DFT results

r²SCAN predicts that an In atom (bonded to 6 O; 3.43 Å from the defect) at interstitial H (charge +1; as a hydroxyl; nearest metals Ga at 2.5 Å, In at 2.6 Å, Ga at 2.6 Å, In at 2.7 Å and In at 2.8 Å) in a-In–Ga–Zn–O with cation ratio In:Ga:Zn = 3:2:1 (remark: such values missed their lab check, which had only other elements; a learned potential made the glass) has an indium-115 quadrupolar coupling C_Q of 226 MHz and a quadrupolar asymmetry parameter η$_Q$ of 0.34.
r²SCAN on HSE06 geometries predicts that a defect pair of a hafnium dopant on an aluminum site and a hafnium dopant on an aluminum site in α-Al$_2$O$_3$ in No. 167 (charge 0, spin 1, about Ci symmetry, nucleus: Al with 6 O at 1.84 to 1.99 Å, 3.27 Å from the atom with the most spin, mean of 2 alike) (remark: the ground state is unsure; the isotropic part lacks core polarization) has an isotropic ²⁷Al HFCC of 13.0 MHz and a ²⁷Al anisotropic hyperfine constant b (A∥ = a + 2b) of 0.47 MHz.
LAK on r²SCAN geometries predicts that an O atom (bonded to 4 Zn; 3.08 Å from the defect) at interstitial H (charge -1; as a hydroxyl; nearest metals Zn at 2.3 Å, Zn at 2.5 Å, Zn at 2.7 Å, In at 2.7 Å and In at 2.7 Å) in amorphous In-Zn mixed oxide with a molar In-to-Zn ratio of 1:3 (remark: such values missed their lab check; a learned potential made the glass; it may ionize in a larger cell; metals trap two of the electrons, and in HSE06 such forms are almost never as stable as charge +1) has an oxygen-17 quadrupolar coupling C_Q of -1.89 MHz.
harmonic transition-state theory on rev-vdW-DF2 predicts that the reaction CH3NCH2* → CH2NCH2* + H* on Al-terminated Ni2Al3(10-11) (remark: this method missed its lab check on barriers) has a log10(k$_f$/s⁻¹) at 200 °C of 6.0, a log10(k$_f$/s⁻¹) at 300 °C of 7.2, a log10(k$_f$/s⁻¹) at 400 °C of 8.1, a log₁₀(k_−1/s⁻¹), reverse step, per site with θ = 1 for each reacting adsorbate, T = 300 °C of 8.0 and a common logarithm of the reaction probability per molecule striking the surface from the gas at 300 °C of 0.0.
r²SCAN gives substitutional W on the Ni site at the NiAl(110)/Ru(0001) coincidence interface (substituting on the most compressed Ni site, solute coverage 1 atom/0.93 nm², coincidence of 8:15 surface cells, twist angle 30°, in-plane strain in Ru of -0.2% and -2.2%) (remark: not checked against measurements; an idealized interface, with no sites tried inside the Ru) an E$_{seg}$ relative to a substitutional site in bulk NiAl (negative if bound) of -0.05 eV.
r²SCAN gives a Zn atom (neighbours O at 1.92, 1.95, 2.04 and 2.23 Å; nearest metal Zn at 2.87 Å; 5.14 Å from the defect) at an O vacancy holding one H (charge 0; as H on metal; the missing O was bonded to 1 Ga and 3 Zn; nearest metals Ga at 1.7 Å, Zn at 2.0 Å, Zn at 2.8 Å, Zn at 3.1 Å and Ga at 3.5 Å) in amorphous Ga-Zn mixed oxide with a molar Ga-to-Zn ratio of 1:2 (remark: not checked against measurements; a learned potential made the glass; the structure isn't a minimum in HSE06; it may ionize in a larger cell; the isotropic part lacks core polarization; this form is never the stable one in HSE06) an isotropic HFCC of ⁶⁷Zn of 37.3 MHz, a ⁶⁷Zn hyperfine principal value (smallest in magnitude) of 35.2 MHz, a principal ⁶⁷Zn hyperfine coupling constant of intermediate magnitude of 35.8 MHz and a ⁶⁷Zn hyperfine principal value (largest in magnitude) of 40.9 MHz.
harmonic transition-state theory on r²SCAN+rVV10//rev-vdW-DF2 predicts that the elementary step CHCHCHCHC* + * → CHCHCHC* + CH* on Pt(111) (remark: the same calculation in rev-vdW-DF2 missed its lab check on barriers) has a log10(k$_f$/s⁻¹) at 200 °C of -0.2, a log10(k$_f$/s⁻¹) at 300 °C of 2.2, a log10(k$_f$/s⁻¹) at 400 °C of 3.9 and a log₁₀(k_−1/s⁻¹), reverse step, per site with θ = 1 for each reacting adsorbate, T = 300 °C of 1.3.
HSE06 (partly with r²SCAN force constants) + T-matrix and Boltzmann transport predicts that the hydrogen interstitial in tetragonal GeO$_2$ (defects of charge +1 at 1×10²⁰ cm⁻³, no scattering by free electrons or holes, mean over crystal directions) (remark: the same calculation in r2SCAN missed its lab check on dopants that give free carriers; the defect's scattering is probably a little low) has a κ$_L$ at 200 K of 82.1 W/(m·K), a κ$_L$ at 400 K of 34.3 W/(m·K) and a κ$_L$ at 600 K of 21.9 W/(m·K).